DFT results

With transition-state theory on ωB97M-V//PBE0-D3(BJ) with Lindemann falloff, we obtain for the gas-phase reaction SiH2Cl2 → SiHCl + HCl (remark: this method missed its lab check on main-group rates) a log10 of the first-order rate constant in s⁻¹ at 300 °C under 100 Pa of N2 of -13.3. Calculations on the Na–Mg pair (neutral atoms, isolated) (lowest electronic state found, classical scattering by the repulsive part of the potential, Na striking Mg at rest, by laboratory energy) with scalar-relativistic r2SCAN (remark: not checked against measurements) yield a nuclear stopping cross section at 195 eV of 224 eV Å², a nuclear stopping cross section at 584 eV of 367 eV Å², a nuclear stopping cross section at 1946 eV of 485 eV Å² and a nuclear stopping cross section at 5838 eV of 580 eV Å². With rev-vdW-DF2, we obtain for Hf(NH2)Br(ads) → Hf(NH)Br(ads) + H(ads) on HfN(100) with mixed Hf/N termination (remark: the program warned about an electronic state; the barrier may be too low, as DFT didn't follow the whole path) a N–H distance in the transition state, breaking bond of 1.41 angstrom, a magnitude of the imaginary vibrational wavenumber at the saddle point, slab kept rigid of 1315 cm⁻¹, a Bader charge on the adsorbate in the transition state (net) of -0.42 e and a ZPE correction to the forward barrier of -0.16 eV. Calculations on the reaction Mo(C6H6)(CO)3(g) + e⁻ → Mo(CO)3(g) + C6H6⁺(g) + 2e⁻ with PBE0-D3(BJ)//ωB97X-D3(BJ) (remark: not checked against measurements) yield a thermodynamic threshold (T = 0 K) of 11.62 eV. With CCSD(T)//ωB97X-D3(BJ), we obtain for dissociative electron capture by gaseous CH2ClBr to give CH2Cl + Br⁻ (remark: not checked against measurements) a thermodynamic threshold (T = 0 K) of -0.57 eV. Calculations on one HF molecule in amorphous SiO2 (OH/Si = 1/6, modeled as Si36O75H6) (at one cell's bottleneck, in a ring of 9 Si and 9 O atoms, centred 2.17 Å from the nearest atom of the undisturbed glass, closest contact H to O 1.73 Å) with transition-state theory on r2SCAN+rVV10 (remark: not checked against measurements; the glass is a bond-switching model; uncertain by an order of magnitude or more; a real film may be far more permeable) yield a log₁₀[P/(mol m⁻¹ s⁻¹ Pa⁻¹)] (that cell, dilute gas, 200 °C) of -13.6 and a log₁₀[P/(mol m⁻¹ s⁻¹ Pa⁻¹)] (that cell, dilute gas, 400 °C) of -13.9. Calculations on the gas-phase reaction YCl2(NCO) → YCl2 + NCO with a collision-limit estimate on PBE0-D3(BJ) (remark: not checked against measurements) yield a log₁₀ of the upper-bound high-pressure-limit rate coefficient in s⁻¹ at 200 °C of -37.8, a log₁₀ of the upper-bound high-pressure-limit rate coefficient in s⁻¹ at 300 °C of -28.0 and a log₁₀ of the upper-bound high-pressure-limit rate coefficient in s⁻¹ at 400 °C of -21.1. Calculations on an O atom (neighbours Ga at 1.87 Å (which has 4 O), Zn at 2.01 Å (4 O), In at 2.14 Å (5 O), In at 2.43 Å (5 O)) in amorphous InGaZnO4 of low density (5.53 g/cm³) (defect-free, quenched sample 4) with LAK ΔSCF on r2SCAN geometries (remark: not checked against measurements; a learned potential made the glass) yield an O 1s XPS binding energy shift vs. the mean over O atoms in the defect-free film of 0.87 eV. With LAK, we obtain for AuBe5-type LuCu5 (r2SCAN structure) a ⟨vF⟩ of 4.45 ×10⁵ m/s. With r2SCAN+rVV10, we obtain for wurtzite AlN with Zn on 6.25% of the cation sites and compensating vacancies on 2.08% of the N sites (stress-free, one quasi-random Al45Zn3N47 cell) a mean Z*⊥(Al), perpendicular to c of 2.53 e, an average cc component of the Born effective charge tensor of Al of 2.67 e, a mean Z*⊥(Zn), perpendicular to c of 1.63 e, an average cc component of the Born effective charge tensor of Zn of 1.92 e, a mean Z*⊥(N), perpendicular to c of -2.52 e and an average cc component of the Born effective charge tensor of N of -2.68 e. Calculations on CH3CH2C adsorbed on the Ru(0001) surface with rev-vdW-DF2 yield a shortest adsorbate-to-substrate C–Ru bond distance of 2.02 angstrom, a longest C–C bond in the adsorbed species of 1.53 angstrom and a carbon–hydrogen bond length in the adsorbate of 1.10 angstrom. Calculations on the reaction C2H5* → CH3* + CH2* on Ir(211) with harmonic transition-state theory on r2SCAN+rVV10//rev-vdW-DF2 (remark: the same calculation in rev-vdW-DF2 missed its lab check on barriers) yield a log10(k1/s⁻¹), forward step, T = 200 °C of 2.5, a log10(k1/s⁻¹), forward step, T = 300 °C of 4.4, a log10(k1/s⁻¹), forward step, T = 400 °C of 5.7 and a log10 kb (s⁻¹ per site, unit coverages) at 300 °C of -1.2. Calculations on the reaction [C4H9S]* + Ru(EtCp)2 → EtCp* + [C4H9S]Ru(EtCp) (Ru(EtCp)2 = bis(ethylcyclopentadienyl)ruthenium) at a full inhibitor layer of butanethiol (bound by BuSH + OH* → C4H9S* + H2O; 2.7 per nm²), less one molecule per cell, on amorphous TiO2 with 4.1 OH/nm² (1.46 nm² cell) with optB88-vdW//r2SCAN+rVV10 (remark: not checked against measurements; one patch of a glass that a learned potential made) yield a net reaction energy with reactants and products at infinite separation of 1.48 eV. Calculations on the complex formed by interstitial nitrogen and hydrogen at an interstitial site (N_i–H_i) in GaN (in its lowest form at each charge) with DD-r2SCAN (remark: not checked against measurements) yield a relaxation volume ΔV_rel of the 0 charge state of 13.4 Å³, a rate of change of formation energy with (001) in-plane biaxial tensile strain at charge 0 of -302 meV/%, a strain derivative of the defect formation energy for uniaxial stress along [100] (tensile strain positive), charge state 0, minimum over defect orientations of -142 meV/% and a strain derivative of the defect formation energy for uniaxial stress along [100] (tensile strain positive), charge state 0, maximum over defect orientations of -29 meV/%. With PBEsol, we obtain for NbNi3 (Pmmn) (r2SCAN structure, axes a < c < b) a ballistic-limit conductance per cross-sectional area, current crossing the (001) plane of 0.377 ×10¹⁵ S/m², a ballistic-limit conductance per cross-sectional area, current crossing the (100) plane of 0.620 ×10¹⁵ S/m², a ballistic-limit conductance per cross-sectional area, current crossing the (010) plane of 0.671 ×10¹⁵ S/m², a ballistic-limit conductance per cross-sectional area, current crossing the (110) plane of 0.616 ×10¹⁵ S/m², a ballistic-limit conductance per cross-sectional area, current crossing the (101) plane of 0.550 ×10¹⁵ S/m² and a ballistic-limit conductance per cross-sectional area, current crossing the (011) plane of 0.547 ×10¹⁵ S/m². With B3LYP-D4/C-PCM, we obtain for the intermediate species in W–O bond rupture via HBr attack on WO2(OH)-OWO2OH (a molecular model of WO3) in aqueous medium (3 further explicit waters, etchant at 1 mol/L, its parts already together, a path on which the metal first binds the new group; at this point: with the bond whole and a new group other than water on the metal) a length of the W–O bond to the leaving group of 2.275 angstrom, a d(W–Br) of the new bond of 2.598 angstrom and a bond angle between the newly attached and departing groups of 81 °. Calculations on a Zn atom (bonded to 5 O at 1.98 to 2.20 Å) in non-crystalline In–Ga–Zn oxide with [In]:[Ga]:[Zn] = 2:1:1 (defect-free, quenched sample 4) with LAK on r2SCAN geometries (remark: such values missed their lab check; a learned potential made the glass) yield a nuclear quadrupole coupling constant C_Q of ⁶⁷Zn of -19.8 MHz. With PBEsol, we obtain for the ledge along [011] on the (100) surface terminated by the Al layer of NiAl (Pm-3m, No. 221) (unreconstructed, one layer high, from the vicinal (3 -1 1) surface with terraces 6.1 Å wide, third lowest-energy edge termination in PBEsol at midway chemical potentials, whose least coordinated atom is Al with 4 neighbours, with 1 more Al atom per period than the crystal and its terraces would have) a relaxation-induced lowering of the step energy E_step per repeat unit along the edge of 78 meV, a number of extra broken bonds per step period relative to the terraces (2.98 Å cutoff) of 12, a periodicity L along the step direction of 4.05 angstrom and a step height of 2.86 angstrom. With r2SCAN, we obtain for the F-43m InAs host with silicon incorporated at 1.56% of the indium lattice positions (2.8×10²⁰ cm⁻³) (periodic array of neutral dopants, at the undoped r2SCAN+rVV10 lattice, site symmetry -43m) (remark: not checked against measurements) a mean radius R1 of the first coordination shell of Si of 2.418 angstrom, a Si displacement from the substitutional site of 0.00 angstrom and an average nearest-neighbor distance of the replaced atom in the undoped crystal of 2.634 angstrom. Calculations on the band of the umbrella of SiH3 bonded to N (mixed with the antisymmetric deformation of SiH3 bonded to N; one mode per cell) at the reacting site after the step N-H* + SiH3(NiPr2) → N-SiH3* + HNiPr2 on (0001) face of beta-Si3N4 carrying 6.0 NH2 sites and 6.0 NH sites per nm² (1.5 nm² cell) with r2SCAN+rVV10 (remark: not checked against measurements; the product may have lower forms) yield an infrared band strength per cell for out-of-plane polarisation of 25 km/mol. With ωB97X-D3(BJ), we obtain for gaseous SiH2ClI a dipole moment μ of 1.06 D. Calculations on a cobalt-on-silicon substitution (CoSi) in TaSi2 (P6_222, No. 180) with r2SCAN (remark: not checked against measurements; it's magnetic in only some functionals) yield a ΔEf relative to the most stable Co site (Ta-rich limit set by E_f = 0 for a native defect) of 0.00 eV, a ΔEf relative to the most stable Co site (Si-rich limit set by E_f = 0 for a native defect) of 2.97 eV and a formation energy above that of the most favorable Co site, for chemical potentials at the middle of their allowed range of 0.00 eV. With r2SCAN+rVV10, we obtain for a Cu self-adatom on Cu(100) with 25 at.% Zn in the outermost layer (remark: the added element's arrangement is assumed) a distance to the closest Cu atom at the energetically most favorable site of 2.38 angstrom, a vertical distance above the outermost atom of the clean surface, at the minimum-energy site of 1.54 angstrom, a Bader charge q in the most favorable site of -0.06 e and an absolute Hirshfeld spin moment of the adatom at its most stable site of 0.00 μB. Calculations on the aqueous cleavage of the B-N bond of B(NH2)(OH)-NHB(NH2)2 (a cluster model of boron nitride) by OH⁻ (3 further explicit waters, etchant at 1 mol/L, associative path) with ωB97M-V/SMD//B3LYP-D4 (remark: this method missed its lab check) yield a gas-phase ΔEel part of the activation Gibbs energy at 25 °C of 3.0 kJ/mol, a solvation part of ΔG_act (continuum model, T = 25 °C) of 3.8 kJ/mol, a zero-point correction to the Gibbs free energy barrier at 25 °C of 14.8 kJ/mol, a thermal contribution to the activation enthalpy (excluding zero-point energy) at 25 °C of -6.1 kJ/mol and a −TΔS contribution to ΔG‡ at 25 °C of 66.9 kJ/mol. With HSE06 on r2SCAN+rVV10 geometries, we obtain for two-layer SnS2 with antiparallel alignment and atomic planes ordered AbC AcB from bottom to top (under a vertical pressure of 2 GPa, sites lettered from the bottom, anions in capitals) (remark: not checked against measurements) a VBM with respect to the top-side vacuum level (at 0.32 of the way from Γ to M) of -7.356 eV, a layer-resolved VBM weight (layer 1, numbered bottom to top) of 56 %, a layer-resolved VBM weight (layer 2, numbered bottom to top) of 44 %, a conduction band minimum at M relative to the top vacuum level of -5.025 eV, a wavefunction weight on layer 1 from the bottom at the conduction band edge Ec of 36 % and a wavefunction weight on layer 2 from the bottom at the conduction band edge Ec of 64 %. With HSE06, we obtain for a hafnium-on-tantalum substitution (HfTa) in LiNbO3-type LiTaO3 a highest stable charge state of 3 e and a lowest stable net charge of -1 e. With ωB97M-V/SMD//B3LYP-D4, we obtain for the aqueous cleavage of the Si-Sn bond of Si(OH)3-SnH3 (a cluster model of SiGeSn) by HF (3 further explicit waters, etchant at 1 mol/L, associative path) (remark: this method missed its lab check; the change with temperature is unreliable) a largest free energy barrier at 80 °C measured from the reactants or any preceding minimum of 63.2 kJ/mol and a log10(k_Eyring/s⁻¹) per bond at 80 °C with 1 mol/L etchant of 3.5. With r2SCAN, we obtain for a Zn atom (bonded to 4 O; 3.58 Å from the defect) at an O vacancy holding one H (charge +1; as H on metal; the missing O was bonded to 1 In, 1 Ga and 1 Zn; nearest metals Ga at 1.8 Å, In at 2.0 Å, Zn at 2.8 Å, In at 3.4 Å and Zn at 3.7 Å) in non-crystalline In–Ga–Zn oxide with [In]:[Ga]:[Zn] = 5:1:6 (remark: such values missed their lab check; a learned potential made the glass) a nuclear quadrupole coupling constant C_Q of ⁶⁷Zn of 18.5 MHz and a quadrupolar asymmetry parameter ηQ of 0.27. With r2SCAN, we obtain for the complex formed by an oxygen monovacancy and a carbon-on-oxygen substitution (VO–CO) in HfZrO4 (Pc, No. 7) (polar orthorhombic phase, Hf and Zr in alternate (001) planes, charge -2, on the O site with 2 Hf at 2.13 to 2.25 Å and 2 Zr at 2.13 to 2.26 Å and the O site with 2 Hf at 2.12 to 2.24 Å and 2 Zr at 2.15 to 2.26 Å) (remark: such values missed their lab check, which had only other elements) an initial-state Zr 3d BE shift vs. pristine bulk (one atom, 1.7 Å from defect center) of -1.42 eV, an initial-state Zr 3d BE shift vs. pristine bulk (one atom, 1.8 Å from defect center) of -1.57 eV, a Hf 4f binding energy shift from the defect-free crystal in the initial-state approximation, for one atom 3.0 Å from the defect centre (lower value of 2 site types at this distance) of -0.74 eV, an initial-state Hf 4f core-level shift (CLS, binding-energy scale) from pristine bulk for one atom in the shell 3.0 Å from the defect center, higher in value of the shell's 2 site classes of -0.66 eV, a Hf 4f binding energy shift from the defect-free crystal in the initial-state approximation, for one atom 3.1 Å from the defect centre (lower value of 2 site types at this distance) of -0.83 eV and an initial-state Hf 4f core-level shift (CLS, binding-energy scale) from pristine bulk for one atom in the shell 3.1 Å from the defect center, higher in value of the shell's 2 site classes of -0.47 eV. With LDA, we obtain for the polar Pca2₁ phase of ZrO2 with 12.5 cat.% Y and 12.5 cat.% Nb (stress-free, one quasi-random Zr24Y4Nb4O64 cell, uniform polarization reversal with oxygen crossing the cation planes, through Pbcm) (remark: not checked against measurements) a switching barrier Eb of 118.7 meV per formula unit, a total energy change on polarization reversal with the dopant configuration frozen of 0.4 meV per formula unit and a c-axis spontaneous polarization, half the polarization change on switching of 66.2 μC cm⁻². With rev-vdW-DF2, we obtain for the elementary step RuO3(OH)* + * → RuO4* + H* on RuAl(100) with Al termination an O–H distance in the transition state, breaking bond of 1.40 angstrom, a magnitude of the imaginary vibrational wavenumber at the saddle point, slab kept rigid of 1310 cm⁻¹, a Bader charge on the adsorbate in the transition state (net) of -5.32 e and a ZPE correction to the forward barrier of -0.18 eV. With r2SCAN, we obtain for Rh at an Ru site in a-Ru70Ta30 (mean over sites) (remark: not checked against measurements; a learned potential made the glass; sites were chosen for an easy hop of the host's atom) a binding energy of the solute–V_Ru pair at neighbouring sites (positive = bound) of 0.05 eV and a migration barrier into a neighboring Ru vacancy of 0.37 eV.